[AM05] Rb3TaSe4 (I-43m): energy of formation = -1.19 eV per atom
[HSE06] AgBiS (P1) (remark: doubtful: it includes the strain energy of another functional's geometry): energy of formation = -0.08 eV per atom